Simulation summary

When germanium-site gallium (GaGe) (site 1 of 3) in orthorhombic AgGe4La2Pd3 [C222] (site fraction 1/12) is calculated with r2SCAN, the density of states within about 0.4 eV of the Fermi energy is 0.457 states/eV per atom.
We ran PBEsol on A15 CoV3 and found that its density of states within about 0.4 eV of the Fermi energy is 1.030 states/eV per atom.
When a neutral iridium antisite on the zinc site (IrZn) in tetragonal Ir2Sc3Zn [P4/mmm] (simulation box of 24 atoms) is calculated with r2SCAN+SOC, the density of states within about 0.4 eV of the Fermi energy is 0.382 states/eV per atom.
When palladium-site platinum (PtPd) in tetragonal AuIn2Pd [P4/mmm] (site fraction 1/8) is calculated with r2SCAN, the density of states within about 0.4 eV of the Fermi energy is 0.258 states/eV per atom.
When hexagonal Sb2Te [P-3m1] is calculated with r2SCAN+rVV10+SOC (remark: doubtful), the density of states within about 0.4 eV of the Fermi energy is 0.148 states/eV per atom.
When orthorhombic O4TiV [C2221] is calculated with WC, the density of states within about 0.4 eV of the Fermi energy is 0.354 states/eV per atom, the spin polarization near E_F is 88.73 % and the highest spin moment of any atom is 0.941 μB.
When cubic NiScZn3 [Pm-3m] is calculated with PBEsol, the density of states within about 0.4 eV of the Fermi energy is 0.556 states/eV per atom.
When monoclinic Ge4Si4Ti3V [C2] is calculated with HSE12, the density of states within about 0.4 eV of the Fermi energy is 0.218 states/eV per atom.
When cobalt-site iron (Fe(Co)) in cubic CoV [Pm-3m] (site fraction 1/16) is calculated with r2SCAN, the density of states within about 0.4 eV of the Fermi energy is 0.711 states/eV per atom, the spin polarization near E_F is 72.28 %, the total spin magnetic moment of the cell is 30.51 μB and the highest spin moment of any atom is 1.652 μB.
We ran HSE06 on Hf3MoC2Si2 [P3m1] and found that its density of states within about 0.4 eV of the Fermi energy is 0.243 states/eV per atom.
We ran r2SCAN+rVV10 on tetragonal P3Pd4Sr2Zn [P-4m2] and found that its density of states within about 0.4 eV of the Fermi energy is 0.442 states/eV per atom.
We ran optB88-vdW on the neutral strontium vacancy (VSr) (site 1 of 2) in trigonal Fe2O9Sr3Ti [P-3m1] (simulation box of 45 atoms) and found that its density of states within about 0.4 eV of the Fermi energy is 0.290 states/eV per atom, its spin polarization near E_F is -11.75 %, its total spin magnetic moment of the cell is 19.59 μB and its highest spin moment of any atom is 2.609 μB.
We ran r2SCAN+D3(BJ) on monoclinic ordered WVS2.5Te1.5 [Pm] and found that its density of states within about 0.4 eV of the Fermi energy is 0.502 states/eV per atom.
When VFe2C [Pna21] is calculated with r2SCAN (remark: doubtful), the density of states within about 0.4 eV of the Fermi energy is 0.610 states/eV per atom, the spin polarization near E_F is -34.89 %, the highest spin moment of any atom is 2.344 μB and the enthalpy of mixing ΔH_mix from the Pnma end members V3C and Fe3C is -24.16 meV/atom.
When Cd substituting for In in La6In2C [Fm-3m] (1 in 8) is calculated with r2SCAN, the density of states within about 0.4 eV of the Fermi energy is 0.959 states/eV per atom.
We ran SOGGA on a neutral native zirconium interstitial (Zr(i)) in cubic Ba2O6ScZr [Fm-3m] (simulation box of 30 atoms) and found that its density of states within about 0.4 eV of the Fermi energy is 0.109 states/eV per atom.
When rhombohedral GaLa4Zn3 [R-3m] is calculated with HSE06, the density of states within about 0.4 eV of the Fermi energy is 0.787 states/eV per atom.
When the neutral carbon vacancy (VC) in hexagonal CInNbTa [P-6m2] (simulation box of 32 atoms) is calculated with HSE06, the density of states within about 0.4 eV of the Fermi energy is 0.335 states/eV per atom.
We ran HSE06 on a neutral Au vacancy in AuAg [P-3m1] (36-atom cell) (remark: doubtful) and found that its density of states within about 0.4 eV of the Fermi energy is 0.282 states/eV per atom.
We ran MGGAC on a neutral silicon antisite on the germanium site (SiGe) in tetragonal ordered ZrTiGe0.5Si0.5 [P4mm] (simulation box of 24 atoms) and found that its density of states within about 0.4 eV of the Fermi energy is 0.743 states/eV per atom.
When trigonal As3Ge3La10 [P31m] is calculated with HSE06, the density of states within about 0.4 eV of the Fermi energy is 0.747 states/eV per atom.
We ran rVV10 on CePd2Al2In6 [C2/m] and found that its density of states within about 0.4 eV of the Fermi energy is 0.680 states/eV per atom, its spin polarization near E_F is 44.94 % and its highest spin moment of any atom is 0.927 μB.
When zirconium-site tantalum (TaZr) (site 2 of 2) in hexagonal AsAuC2Zr4 [P-6m2] (site fraction 1/16) is calculated with HSE03, the density of states within about 0.4 eV of the Fermi energy is 0.449 states/eV per atom.
When hexagonal CaGa2Pt3 [P6/mmm] is calculated with MS-PBEl (remark: doubtful), the density of states within about 0.4 eV of the Fermi energy is 0.237 states/eV per atom.